Compound	Case	Theory	Arrhenius desorption activation energy of the intact molecule at 250 °C [eV]	log10(A_des / s⁻¹) for molecular desorption at 250 °C	150 °C rate constant for desorption as the intact molecule, as log10(k/s⁻¹)	250 °C rate constant for desorption as the intact molecule, as log10(k/s⁻¹)	350 °C rate constant for desorption as the intact molecule, as log10(k/s⁻¹)	450 °C rate constant for desorption as the intact molecule, as log10(k/s⁻¹)
W(110) (clean surface)	1-hexene adsorbed, 1.13 nm² cell	transition-state theory on r²SCAN+rVV10	2.56	19.2	-11.3	-5.4	-1.5	1.3